Simulation summary

We ran r2SCAN on orthorhombic ordered GeSe0.5S0.5 (space group Pmc21, #26) and found that its shear elastic modulus is 17 GPa and its Young's modulus of elasticity is 42 GPa.
When PbSn3(SO4)4F8 (space group P1) is calculated with r2SCAN+rVV10, averaged at 300 K, the ⟨m_h*⟩ is 8.36 m0.
When rhombohedral DyAuS2 (space group R-3m, #166) is calculated with HSE06, the heat of formation is -1.48 eV/atom.
We ran r2SCAN on monoclinic Sn2Nb2O7 (space group C2/c, #15) and found that its heat of formation is -2.34 eV/atom.
We ran r2SCAN+U on orthorhombic Ti2SnO6 (space group Imma, #74) and found that its net spin moment is 0.00 μB/atom.
When orthorhombic sodium digermanate (Na2Ge2O5) (space group Ima2, #46) is calculated with r2SCAN, the heat of formation is -1.82 eV/atom.
When the trigonal CdTe3 (01-16) surface (space group P-3m1, #164) is calculated with r2SCAN+rVV10 (remark: perhaps lowered by a distortion), the surface energy is 0.06 J/m^2.
We ran r2SCAN on the tetragonal UZr3C4 (100) surface (space group I4/mmm, #139) (remark: on (100), N next to Zr, H to C and Zr) and found that its activation barrier E_a for NH3(ads) dissociation calculated with the r2SCAN functional is 0.77 eV and its transition-state energy E_TS for dissociative adsorption of NH3 (r²SCAN) is -0.1 eV.
We ran r2SCANh on monoclinic AuGa15As15I (space group Cm, #8) and found that its mean atomic volume is 23.3 Å³/atom.
When orthorhombic Mg2Zr3N5 (space group Immm, #71) is calculated with PBEsol, the calculated electronic band gap is 0.00 eV.
We ran r2SCAN on NaSr3Ti4O12 (space group Im-3m) and found that its bulk elastic modulus is 183 GPa.
We ran r2SCAN on trigonal Sm2HfN3 (space group P-3m1, #164) and found that its heat of formation is -1.83 eV/atom.